Simulation summary

DFT-r2SCAN predicts that rhombohedral IrCo4Ni2 (R3m) has an atomic volume of 11.5 Å3/atom.

DFT-PBEsol predicts that orthorhombic BaPdSn2 (Pnma) has a theoretical bandgap of 0.00 eV.

DFT (LDA) predicts that rhombohedral Cu2Cd2PSb (R3m) has a mean density of states in a window of roughly ±0.2 eV centred on EF of 0.269 states/eV per atom.

PET-OMat-S (machine-learned potential) gives orthorhombic VMoPt14 (Imm2) an atomic volume of 15.5 Å3/atom.

As measured, unstrained ZnO (P63mc) has an electron mass of 0.27 m_e (mean value). TASK predicts that trigonal ZnO (P3m1) (under biaxial strain of +3.6% in the (0001) plane) has an electron effective mass of 0.25 m_0.

r2SCAN0 gives Na2HfCl4Br2 (C2/m) a theoretical bandgap of 6.10 eV.

DFT-r2SCAN gives trigonal InGeP (P3m1) (remark: doubtful) an atomic volume of 21.1 Å3/atom.

TM predicts that CoPd5 (P-62m) (spins parallel) has a theoretical bandgap of 0.00 eV.